Relaxed structures from a DFT study of the aqueous cleavage of the Si-Si bond of Si(OH)3-Si(SiH3)(GeH3)2 (a cluster model of SiGe) by F⁻; 3 further explicit waters

They can include metastable forms and fragments. Learned potentials proposed many of the starting structures.

The reactants' complex (1 F, 2 Ge, 18 H, 6 O and 3 Si atoms, charge -1, singlet), relaxed in B3LYP-D4 in a continuum of water:
30
pbc="F F F"
O 0.975 -1.153 0.726
Si -0.048 -0.077 0.014
O -1.363 0.188 0.969
O -0.509 -0.613 -1.473
Si 1.089 1.942 -0.251
Si 1.592 2.829 1.855
Ge -0.276 3.484 -1.464
Ge 3.115 1.559 -1.46
F -2.109 -3.766 0.515
O -3.391 -1.552 0.788
O -0.121 -3.209 2.049
O -0.992 -3.235 -1.74
H 0.58 -1.91 1.244
H -2.137 -0.439 0.893
H -0.668 -1.592 -1.592
H 0.348 3.088 2.629
H 2.334 4.113 1.735
H 2.433 1.883 2.637
H -0.611 2.929 -2.865
H 0.441 4.839 -1.647
H -1.605 3.744 -0.723
H 4.033 0.577 -0.701
H 2.814 0.956 -2.849
H 3.897 2.874 -1.671
H -2.936 -2.437 0.662
H -3.902 -1.41 -0.023
H -0.919 -3.453 1.492
H -0.481 -2.926 2.903
H -0.167 -3.74 -1.785
H -1.415 -3.493 -0.868

The products' complex (1 F, 2 Ge, 18 H, 6 O and 3 Si atoms, charge -1, singlet), relaxed in B3LYP-D4 in a continuum of water:
30
pbc="F F F"
O -0.59 -1.304 2.274
Si -0.928 -2.356 1.042
O 0.451 -2.704 0.227
O -2.171 -1.883 0.202
Si 0.784 1.222 0.057
Si 1.355 2.584 -1.761
Ge -0.097 2.555 1.835
Ge 2.721 0.046 0.819
F -1.243 -3.77 1.808
O 0.694 -1.773 -2.312
O -1.951 -1.171 -2.309
O -3.449 0.362 0.837
H 0.312 -1.306 2.625
H 0.565 -2.358 -0.695
H -0.261 0.268 -0.381
H 0.174 3.341 -2.257
H 1.892 1.776 -2.888
H 2.397 3.566 -1.358
H -1.559 2.96 1.54
H 0.728 3.849 2.008
H -0.075 1.793 3.176
H 3.256 -0.932 -0.246
H 2.43 -0.748 2.11
H 3.841 1.062 1.137
H 0.846 -2.496 -2.939
H -0.259 -1.52 -2.433
H -2.097 -0.213 -2.331
H -2.056 -1.43 -1.338
H -2.774 1.05 0.93
H -2.938 -0.472 0.621

An intermediate (1 F, 2 Ge, 18 H, 6 O and 3 Si atoms, charge -1, singlet), relaxed in B3LYP-D4 in a continuum of water:
30
pbc="F F F"
O 1.492 1.381 1.492
Si 0.136 1.587 0.496
O -0.973 1.168 1.779
O -0.474 3.151 0.367
Si -0.683 -0.153 -0.872
Si -2.954 -0.606 -0.526
Ge 0.475 -2.219 -0.513
Ge -0.421 0.359 -3.191
F 1.291 1.983 -0.869
O -1.063 -1.241 3.025
O 1.747 -0.942 3.012
O 3.424 0.42 -1.481
H 2.332 1.56 1.044
H -0.949 1.774 2.536
H -0.016 3.682 -0.3
H -3.77 0.637 -0.618
H -3.479 -1.552 -1.55
H -3.208 -1.212 0.808
H 2 -2.011 -0.365
H 0.263 -3.188 -1.7
H -0.014 -2.946 0.76
H 1.052 0.26 -3.646
H -1.238 -0.605 -4.084
H -0.906 1.793 -3.512
H -1.268 -1.914 2.358
H -1.074 -0.382 2.527
H 0.8 -1.183 3.098
H 1.711 -0.116 2.478
H 2.648 0.988 -1.287
H 3.118 -0.474 -1.265

An intermediate (1 F, 2 Ge, 18 H, 6 O and 3 Si atoms, charge -1, singlet), relaxed in B3LYP-D4 in a continuum of water:
30
pbc="F F F"
O -1.803 -1.928 2.295
Si -1.673 -2.325 0.731
O -0.186 -2.874 0.41
O -2.168 -1.169 -0.314
Si -0.09 1.31 -0.118
Si 0.458 2.787 -1.865
Ge 0.035 2.922 1.67
Ge 2.134 0.41 0.135
F -2.752 -3.505 0.516
O 0.795 -2.527 -2.035
O -1.567 -1.548 -3.039
O 0.229 -0.597 3.409
H -1.054 -1.427 2.721
H 0.197 -2.763 -0.51
H -1.622 -0.316 -0.271
H -0.66 3.733 -2.176
H 0.717 2.057 -3.146
H 1.659 3.661 -1.668
H -1.128 3.955 1.633
H 1.33 3.784 1.764
H -0.088 2.273 3.084
H 3.294 1.426 0.364
H 2.594 -0.414 -1.107
H 2.272 -0.597 1.318
H 1.436 -1.802 -1.951
H 0.016 -2.131 -2.5
H -1.507 -0.667 -3.44
H -1.912 -1.389 -2.133
H 0.996 -0.698 2.819
H 0.053 0.36 3.404

A reactant or product on its own (2 Ge, 12 H, 3 O and 3 Si atoms, singlet), relaxed in B3LYP-D4 in a continuum of water:
20
pbc="F F F"
O 2.295 1.696 -0.668
Si 1.05 1.46 0.389
O 1.892 1.345 1.803
O 0.004 2.736 0.398
Si -0.239 -0.419 -0.098
Si 1.203 -2.253 -0.294
Ge -1.801 -0.771 1.679
Ge -1.39 -0.039 -2.16
H 2.082 1.806 -1.607
H 1.396 1.192 2.622
H 0.343 3.627 0.582
H 1.978 -2.443 0.961
H 2.163 -2.046 -1.411
H 0.435 -3.497 -0.563
H -1.061 -0.944 3.022
H -2.755 0.435 1.801
H -2.645 -2.037 1.421
H -0.389 0.322 -3.277
H -2.169 -1.298 -2.593
H -2.391 1.125 -2.009
